Computed values

Crystal	Space group	Method	Result
AlMg$_2$La	F$\bar{4}$3m, no. 216	DFT-r2SCAN	E$_{form}$ -0.21 eV atom⁻¹
HgHoCsTe$_3$	Cmcm, no. 63	r2SCAN+rVV10	density of states effective mass for electrons 0.39 m_0; effective density of states in the conduction band at room temperature 6.1e+18 cm⁻³; gap to the next-higher conduction band 0.45 eV; hole eff. mass 0.42 m_0; m$_{dh}$* 0.66 m_0; effective density of states in the valence band at room temperature 1.4e+19 cm⁻³
Au$_2$AgCuZr$_2$Mg$_2$	P$\bar{4}$m2, no. 115	DFT-r2SCAN	density of states at the Fermi energy 0.41 per eV per atom
Cr$_2$MnSrO$_8$	P$\bar{3}$m1, no. 164	r2SCAN+U	abs(C$_Q$) for Mn 18.3 MHz; maximum manganese nuclear quadrupole resonance (NQR) frequency 5.50 MHz; EFG V$_{zz}$ (Cr) 1.88 ×10²¹ V/m²; asymmetry parameter of the electric field gradient at Cr 0.00; abs(C$_Q$) for Cr 6.81 MHz; maximum chromium nuclear quadrupole resonance (NQR) frequency 3.41 MHz
titanium monoxide	Pmm2, no. 25	DFT-HSE06	calculated energy gap 0.00 eV
RbLiGaF6	Imma	DFT-r2SCAN	average volume per atom 13.9 Å3/atom
In$_9$Ir$_2$	P2$_1$/c, no. 14	DFT-r2SCAN	worst-axis resistivity scaling figure of merit ρ$_0$ × λ 48.2 ×10⁻¹⁶ Ω m²
LiHfO$_5$P	C2/c, no. 15	DFT-r2SCAN	energy separation between the two highest valence bands 0.12 eV
Al$_2$NbTa$_2$	P4/mbm, no. 127	DFT-r2SCAN	volume-normalised absorption cross-section of a small spherical particle in water over 400–700 nm 12 μm²/μm³; volume-normalised absorption cross-section of a small spherical particle in water over 700–1350 nm 5.5 μm²/μm³
GaNi$_3$Mg$_2$	P6$_3$/mmc, no. 194	DFT-r2SCAN	density of states at the Fermi energy 0.45 per eV per atom
NpRhSrO$_6$	P$\bar{3}$1c, no. 163	r2SCAN shifted to the HSE06 gap	ordinary refractive index at 589 nm 3.25; RI at 589 nm (along c) 2.18
MnV$_2$B$_2$	Immm, no. 71	DFT-r2SCAN	abs(C$_Q$) for Mn 11.1 MHz; maximum manganese nuclear quadrupole resonance (NQR) frequency 3.25 MHz; EFG V$_{zz}$ (B) 0.21 ×10²¹ V/m²; asymmetry parameter of the electric field gradient at B 0.58; abs(C$_Q$) for B 0.210 MHz; maximum boron nuclear quadrupole resonance (NQR) frequency 0.111 MHz
AlCu$_5$Ge	P4/mmm, no. 123	DFT-r2SCAN	bulk modulus B 131 GPa
SnZn$_2$La$_2$	P4/mbm, no. 127	DFT-r2SCAN	volume-normalised absorption cross-section of a small spherical particle in water over 400–700 nm 16 μm²/μm³; volume-normalised absorption cross-section of a small spherical particle in water over 700–1350 nm 4.5 μm²/μm³
K$_3$CsS$_2$	P$\bar{4}$m2, no. 115	r2SCAN + SOC	VB spin splitting 0.00 meV; spin-splitting parameter α of the valence band 0.09 eV Å; spin-splitting energy ΔE (CB) 0.00 meV
NiHf$_4$As	I422, no. 97	DFT-r2SCAN	volume-normalised absorption cross-section of a small spherical particle in water over 400–700 nm 16 μm²/μm³; volume-normalised absorption cross-section of a small spherical particle in water over 700–1350 nm 5.1 μm²/μm³